{"compound": "gamma-Ti3O5", "system": "calcium atom occupying a titanium lattice site (site 2 of 2), 1 out of 12", "method": "r2SCAN", "energy of substitution [eV]": -0.51}